First-principles data

| formula | system | functional | remark | isotropic ¹¹⁵In hyperfine coupling [MHz] | principal ¹¹⁵In hyperfine value (smallest in size) [MHz] | principal ¹¹⁵In hyperfine value (middle in size) [MHz] | principal ¹¹⁵In hyperfine value (largest in size) [MHz] |
|---|---|---|---|---|---|---|---|
| amorphous InGaZnO4 of low density (5.53 g/cm³) | In atom (neighbours O at 2.03, 2.11, 2.21, 2.24 and 2.27 Å; nearest metal Ga at 2.91 Å; 4.86 Å from the defect) at an O vacancy (charge +1; the missing O was bonded to 1 In, 1 Ga and 1 Zn; nearest metals In at 2.3 Å, Zn at 2.3 Å, Ga at 2.6 Å, Zn at 3.2 Å and Zn at 3.4 Å) | r2SCAN | not checked against measurements; a learned potential made the glass; it may ionize in a larger cell; this method's Ga and In couplings were 30 to 70% too small in two measured radicals; the isotropic part lacks core polarization | 97.0 | 95.0 | 96.0 | 101 |